DFT results

formula	symmetry	case	functional	remark	formation energy E_f [eV]
NaZnAs	P4/nmm	neutral As-on-Na antisite, 24-atom cell, from the pure elements	DFT (LDA)	doubtful: it includes the strain energy of another functional's geometry	2.2